{"compound": "oxygen on a monolayer of Al on W on Al(111) at +10.5% strain", "method": "PET-MAD (a learned potential)", "O adsorption energy at 1/4 ML [eV]": -5.22, "O adsorption energy from 1/4 to 1/2 ML [eV]": -5.47, "O adsorption energy from 1/2 to 1 ML [eV]": -5.89, "upright O vibration at 1/4 ML [cm⁻¹]": 277}
{"compound": "O/Rh(1 ML)/Cu(111) (ε = +5%)", "method": "PET-MAD (a learned potential)", "O adsorption energy at 1/4 ML [eV]": -3.34, "O adsorption energy from 1/4 to 1/2 ML [eV]": -2.54, "O adsorption energy from 1/2 to 1 ML [eV]": -1.11, "upright O vibration at 1/4 ML [cm⁻¹]": 539}
{"compound": "O/Pt(111) at -1.5% strain", "method": "the mean of r²SCAN and BEEF-vdW", "remark": "the structure didn't stay intact", "O adsorption energy at 1/4 ML [eV]": -0.906, "O adsorption energy from 1/4 to 1/2 ML [eV]": -0.348, "O adsorption energy from 1/2 to 1 ML [eV]": 0.927, "change in work function at 1/4 ML [eV]": 0.11, "upright O vibration at 1/4 ML [cm⁻¹]": 478, "energy of swapping the top two layers under oxygen [eV/atom]": 0.00}
{"compound": "O/Re(1 ML)/Pt(111) (ε = +3%)", "method": "HSE06 (our DFT code)", "O adsorption energy at 1/4 ML [eV]": -3.96, "O adsorption energy from 1/4 to 1/2 ML [eV]": -3.55, "change in work function at 1/4 ML [eV]": -0.27}
{"compound": "oxygen on a monolayer of Mo on V on Mo(110) at -4.5% strain", "method": "PET-MAD (a learned potential)", "O adsorption energy at 1/4 ML [eV]": -4.92, "O adsorption energy from 1/4 to 1/2 ML [eV]": -4.48, "O adsorption energy from 1/2 to 1 ML [eV]": -3.84, "upright O vibration at 1/4 ML [cm⁻¹]": 520}
{"compound": "O/Cu(111) at +10% strain", "method": "PET-MAD (a learned potential)", "O adsorption energy at 1/4 ML [eV]": -3.17, "O adsorption energy from 1/4 to 1/2 ML [eV]": -2.14, "O adsorption energy from 1/2 to 1 ML [eV]": -0.416, "upright O vibration at 1/4 ML [cm⁻¹]": 191}
{"compound": "chemisorbed oxygen on two monolayers of Cu on V(110) at +2% strain", "method": "BEEF-vdW (Quantum ESPRESSO, free layers: 2, layers: 4)", "O adsorption energy at 1/4 ML [eV]": -1.74, "O adsorption energy from 1/4 to 1/2 ML [eV]": -0.676, "O adsorption energy from 1/2 to 1 ML [eV]": 1.07}
{"compound": "O/Pd(1 ML)/Ru/Ir(111)", "method": "the mean of r²SCAN and BEEF-vdW", "O adsorption energy at 1/4 ML [eV]": -0.845, "O adsorption energy from 1/4 to 1/2 ML [eV]": -0.169, "O adsorption energy from 1/2 to 1 ML [eV]": 1.02, "change in work function at 1/4 ML [eV]": 1.1, "upright O vibration at 1/4 ML [cm⁻¹]": 443, "energy of swapping the top two layers under oxygen [eV/atom]": -0.12}
{"compound": "oxygen adlayer on W(110)", "method": "r²SCAN (our DFT code)", "O adsorption energy at 1/4 ML [eV]": -4.42, "O adsorption energy from 1/4 to 1/2 ML [eV]": -4.31, "O adsorption energy from 1/2 to 1 ML [eV]": -3.76, "change in work function at 1/4 ML [eV]": -0.01, "upright O vibration at 1/4 ML [cm⁻¹]": 522}
{"compound": "oxygen on Re(0001) at +1% strain", "method": "the mean of r²SCAN and BEEF-vdW", "O adsorption energy at 1/4 ML [eV]": -3.63, "O adsorption energy from 1/4 to 1/2 ML [eV]": -3.49, "change in work function at 1/4 ML [eV]": 0.11, "upright O vibration at 1/4 ML [cm⁻¹]": 529, "energy of swapping the top two layers under oxygen [eV/atom]": 0.00}
{"compound": "O adlayer on a monolayer Ru film on the Pt(111) substrate", "method": "RPA (GPAW)", "O adsorption energy at 1/4 ML [eV]": -2.86}
{"compound": "oxygen on Pd(111) at -3% strain", "method": "r²SCAN (our DFT code, free layers: 2, k points: 12, layers: 4)", "O adsorption energy at 1/4 ML [eV]": -1.33, "O adsorption energy from 1/4 to 1/2 ML [eV]": -0.45, "O adsorption energy from 1/2 to 1 ML [eV]": 1.04, "change in work function at 1/4 ML [eV]": 0.52, "upright O vibration at 1/4 ML [cm⁻¹]": 494}
{"compound": "O/Ir(111) at +2.5% strain", "method": "the mean of r²SCAN and BEEF-vdW", "O adsorption energy at 1/4 ML [eV]": -1.80, "O adsorption energy from 1/4 to 1/2 ML [eV]": -1.41, "O adsorption energy from 1/2 to 1 ML [eV]": -0.724, "energy of swapping the top two layers under oxygen [eV/atom]": 0.00}
{"compound": "O/Pt(1 ML)/Ir(111) (ε = +4%)", "method": "PET-MAD (a learned potential)", "O adsorption energy at 1/4 ML [eV]": -2.02, "O adsorption energy from 1/4 to 1/2 ML [eV]": -1.43, "O adsorption energy from 1/2 to 1 ML [eV]": -0.341, "upright O vibration at 1/4 ML [cm⁻¹]": 420}
{"compound": "oxygen on Nb(110)", "method": "BEEF-vdW (Quantum ESPRESSO, free layers: 2, layers: 4)", "O adsorption energy at 1/4 ML [eV]": -4.66, "change in work function at 1/4 ML [eV]": -0.05}
{"compound": "oxygen on Ni(111)", "method": "RPA (VASP)", "O adsorption energy at 1/4 ML [eV]": -2.20, "O adsorption energy from 1/4 to 1/2 ML [eV]": -1.17}
{"compound": "O/Ir(1 ML)/Pt/Pd(111)", "method": "r²SCAN (our DFT code, four layers)", "O adsorption energy at 1/4 ML [eV]": -2.36, "O adsorption energy from 1/4 to 1/2 ML [eV]": -1.86, "O adsorption energy from 1/2 to 1 ML [eV]": -0.974, "change in work function at 1/4 ML [eV]": 0.10}
{"compound": "chemisorbed oxygen on Ir/Re(0001) capped with one monolayer of Re (+4% strain)", "method": "PET-MAD (a learned potential)", "O adsorption energy at 1/4 ML [eV]": -4.93, "O adsorption energy from 1/4 to 1/2 ML [eV]": -4.81, "O adsorption energy from 1/2 to 1 ML [eV]": -4.04, "upright O vibration at 1/4 ML [cm⁻¹]": 497}
{"compound": "oxygen adlayer on Au(111)", "method": "r²SCAN (VASP)", "O adsorption energy at 1/4 ML [eV]": -0.0694, "change in work function at 1/4 ML [eV]": 0.46, "upright O vibration at 1/4 ML [cm⁻¹]": 362}
{"compound": "O/Ti(1 ML)/Zr(0001) (ε = +4%)", "method": "PET-MAD (a learned potential)", "O adsorption energy at 1/4 ML [eV]": -7.38, "O adsorption energy from 1/4 to 1/2 ML [eV]": -7.09, "O adsorption energy from 1/2 to 1 ML [eV]": -6.02, "upright O vibration at 1/4 ML [cm⁻¹]": 460}
{"compound": "O_ads on Os/Pt(111) capped with one monolayer of Pd (strain = +2%)", "method": "PET-MAD (a learned potential)", "O adsorption energy at 1/4 ML [eV]": -1.94, "O adsorption energy from 1/4 to 1/2 ML [eV]": -1.40, "O adsorption energy from 1/2 to 1 ML [eV]": -0.341, "upright O vibration at 1/4 ML [cm⁻¹]": 416}
{"compound": "O adlayer on a monolayer Ni film on the Ir(111) substrate", "method": "PET-MAD (a learned potential)", "O adsorption energy at 1/4 ML [eV]": -3.92, "O adsorption energy from 1/4 to 1/2 ML [eV]": -3.40, "O adsorption energy from 1/2 to 1 ML [eV]": -2.23, "upright O vibration at 1/4 ML [cm⁻¹]": 431}
{"compound": "O/Fe(110) at -4.5% strain", "method": "the mean of r²SCAN and BEEF-vdW", "O adsorption energy at 1/4 ML [eV]": -3.28, "O adsorption energy from 1/4 to 1/2 ML [eV]": -1.79, "O adsorption energy from 1/2 to 1 ML [eV]": -0.97, "change in work function at 1/4 ML [eV]": 0.24, "energy of swapping the top two layers under oxygen [eV/atom]": 0.00}
{"compound": "oxygen on a monolayer of Al on Ag(111) at +3% strain", "method": "r²SCAN (our DFT code)", "O adsorption energy at 1/4 ML [eV]": -4.34, "O adsorption energy from 1/4 to 1/2 ML [eV]": -5.11, "O adsorption energy from 1/2 to 1 ML [eV]": -6.04, "change in work function at 1/4 ML [eV]": -0.09}
{"compound": "O/Y(0001) at -2% strain", "method": "HSE06 (our DFT code)", "O adsorption energy at 1/4 ML [eV]": -6.47, "O adsorption energy from 1/4 to 1/2 ML [eV]": -6.46, "O adsorption energy from 1/2 to 1 ML [eV]": -6.51, "change in work function at 1/4 ML [eV]": 0.06}
{"compound": "O/V(110) at -4.5% strain", "method": "PET-MAD (a learned potential)", "O adsorption energy at 1/4 ML [eV]": -6.43, "O adsorption energy from 1/4 to 1/2 ML [eV]": -5.33, "O adsorption energy from 1/2 to 1 ML [eV]": -4.12, "upright O vibration at 1/4 ML [cm⁻¹]": 551}
{"compound": "oxygen on Rh(111)", "method": "BEEF-vdW (VASP)", "O adsorption energy at 1/4 ML [eV]": -1.69, "O adsorption energy from 1/4 to 1/2 ML [eV]": -1.26, "change in work function at 1/4 ML [eV]": 0.75, "upright O vibration at 1/4 ML [cm⁻¹]": 454}
{"compound": "O-covered Os–Rh–Os(0001) surface", "method": "PET-MAD (a learned potential)", "O adsorption energy at 1/4 ML [eV]": -3.97, "O adsorption energy from 1/4 to 1/2 ML [eV]": -3.35, "O adsorption energy from 1/2 to 1 ML [eV]": -2.76, "upright O vibration at 1/4 ML [cm⁻¹]": 510}
{"compound": "O/Pb_2ML/Y(0001) (+5.5% strain)", "method": "PET-MAD (a learned potential, free layers: 4, layers: 7)", "O adsorption energy at 1/4 ML [eV]": -2.57, "O adsorption energy from 1/4 to 1/2 ML [eV]": -2.04, "O adsorption energy from 1/2 to 1 ML [eV]": -2.32, "upright O vibration at 1/4 ML [cm⁻¹]": 205}
{"compound": "O/Ag(111) at +5% strain", "method": "r²SCAN (our DFT code)", "O adsorption energy at 1/4 ML [eV]": -0.555, "change in work function at 1/4 ML [eV]": 0.92}
{"compound": "oxygen on Ta(110) at +2% strain", "method": "the mean of r²SCAN and BEEF-vdW", "O adsorption energy at 1/4 ML [eV]": -5.13, "change in work function at 1/4 ML [eV]": -0.38, "energy of swapping the top two layers under oxygen [eV/atom]": 0.00}
{"compound": "oxygen on Hf(0001) at -2% strain", "method": "PET-MAD (a learned potential)", "O adsorption energy at 1/4 ML [eV]": -7.29, "O adsorption energy from 1/4 to 1/2 ML [eV]": -6.92, "O adsorption energy from 1/2 to 1 ML [eV]": -6.45, "upright O vibration at 1/4 ML [cm⁻¹]": 478}